## LiHf3S6 (space group P-3m1, #164)
G₀W₀@r2SCAN results
Fermi-level band narrowing in r2SCAN-based single-shot GW: -8 %
occupied bandwidth from G₀W₀ on top of r²SCAN: 0.51 eV
Z(E_F) from r2SCAN-based G0W0: 0.658

## KBa2Nb3O9 (space group P-3m1, #164)
G₀W₀@r2SCAN results
Fermi-level band narrowing in r2SCAN-based single-shot GW: 8 %
occupied bandwidth from G₀W₀ on top of r²SCAN: 0.77 eV
Z(E_F) from r2SCAN-based G0W0: 0.638

## Ba8Ta7O24 (space group P3m1, #156)
G₀W₀@r2SCAN results
Fermi-level band narrowing in r2SCAN-based single-shot GW: -12 %
occupied bandwidth from G₀W₀ on top of r²SCAN: 1.36 eV
Z(E_F) from r2SCAN-based G0W0: 0.603

## Ca5Al2Bi6 (space group Pbam, #55)
G₀W₀@r2SCAN results
Fermi-level band narrowing in r2SCAN-based single-shot GW: -10 %
occupied bandwidth from G₀W₀ on top of r²SCAN: 4.24 eV
Z(E_F) from r2SCAN-based G0W0: 0.703

## Sn3Te2Se (space group P-3m1, #164)
G₀W₀@r2SCAN results
Fermi-level band narrowing in r2SCAN-based single-shot GW: -10 %
occupied bandwidth from G₀W₀ on top of r²SCAN: 8.73 eV
Z(E_F) from r2SCAN-based G0W0: 0.761

## Ti3Se2S4 (space group P3m1, #156)
G₀W₀@r2SCAN results
Fermi-level band narrowing in r2SCAN-based single-shot GW: -26 %
occupied bandwidth from G₀W₀ on top of r²SCAN: 5.80 eV
Z(E_F) from r2SCAN-based G0W0: 0.65

## Sn3Te4 (space group R-3m, #166)
G₀W₀@r2SCAN results
Fermi-level band narrowing in r2SCAN-based single-shot GW: 0.00 %
occupied bandwidth from G₀W₀ on top of r²SCAN: 8.08 eV
Z(E_F) from r2SCAN-based G0W0: 0.712

## Cs2BiHgBr6 (space group Fm-3m, #225)
G₀W₀@r2SCAN results
Fermi-level band narrowing in r2SCAN-based single-shot GW: -2 %
occupied bandwidth from G₀W₀ on top of r²SCAN: 0.90 eV
Z(E_F) from r2SCAN-based G0W0: 0.653